DFT results

At the HSE06 on r2SCAN geometries level, an In atom (bonded to 6 O; 2.59 Å from the defect) at interstitial H (charge -1; as a hydroxyl; nearest metals In at 2.6 Å, Ga at 2.6 Å, In at 2.8 Å, In at 2.8 Å and In at 3.1 Å) in a-InGaO (In:Ga = 3:1) (remark: such values missed their lab check, which had only other elements; a learned potential made the glass; it may ionize in a larger cell; metals trap two of the electrons, and in HSE06 such forms are almost never as stable as charge +1; includes a lasting rearrangement of the glass) shows a quadrupole coupling C_Q of ¹¹⁵In of -225 MHz. At the r2SCAN meta-GGA level, an In atom (bonded to 5 O; to 6 O without the defect; 3.66 Å from the defect) at an O vacancy holding two H (charge 0; as two H on metals; the missing O was bonded to 2 In and 2 Zn; nearest metals In at 2.0 Å, Zn at 2.2 Å, In at 2.3 Å, Zn at 2.5 Å and Zn at 3.5 Å) in low-density amorphous InGaZnO4 (5.53 g/cm³) (remark: such values missed their lab check, which had only other elements; a learned potential made the glass) shows a quadrupole coupling C_Q of ¹¹⁵In of -286 MHz and a field-gradient asymmetry η of 0.84. At the r2SCAN meta-GGA level, an In atom (bonded to 5 O; 3.93 Å from the defect) at an O vacancy (charge +2; the missing O was bonded to 2 In, 1 Ga and 1 Zn; nearest metals In at 2.1 Å, In at 2.3 Å, Ga at 2.4 Å, Zn at 2.9 Å and Ga at 3.3 Å) in amorphous multicomponent oxide with In, Ga and Zn cations in a mole ratio of 3:1:2 (remark: such values missed their lab check, which had only other elements; a learned potential made the glass; includes a lasting rearrangement of the glass) shows a quadrupole coupling C_Q of ¹¹⁵In of -214 MHz and a field-gradient asymmetry η of 0.19. At the LAK on r2SCAN geometries level, an In atom (bonded to 6 O; 3.59 Å from the defect) at an O vacancy holding one H (charge +1; as H on metal; the missing O was bonded to 2 In and 1 Ga; nearest metals Ga at 2.0 Å, In at 2.4 Å, In at 2.7 Å, In at 3.1 Å and In at 3.3 Å) in amorphous multicomponent oxide with In, Ga and Zn cations in a mole ratio of 10:1:1 (remark: such values missed their lab check, which had only other elements; a learned potential made the glass) shows a quadrupole coupling C_Q of ¹¹⁵In of -197 MHz. At the HSE06 on r2SCAN geometries level, an In atom (bonded to 6 O; 2.44 Å from the defect) at interstitial H (charge +1; as a hydroxyl; nearest metals In at 2.4 Å, In at 2.4 Å, In at 2.8 Å, In at 2.9 Å and In at 3.3 Å) in amorphous In2O3 (remark: such values missed their lab check, which had only other elements; a learned potential made the glass) shows a quadrupole coupling C_Q of ¹¹⁵In of -107 MHz. At the r2SCAN meta-GGA level, an In atom (with a share of the trapped electrons; neighbours O at 2.12, 2.12, 2.13 and 2.58 Å; nearest metal In at 2.73 Å; 4.97 Å from the defect) at interstitial H (charge -1; as a hydroxyl; nearest metals In at 2.7 Å, In at 2.8 Å, In at 2.9 Å, Ga at 2.9 Å and Ga at 2.9 Å) in amorphous multicomponent oxide with In, Ga and Zn cations in a mole ratio of 2:1:1 (remark: such values missed their lab check, which had only other elements; a learned potential made the glass; metals trap two of the electrons, and in HSE06 such forms are almost never as stable as charge +1; includes a lasting rearrangement of the glass) shows a quadrupole coupling C_Q of ¹¹⁵In of -146 MHz and a field-gradient asymmetry η of 0.79.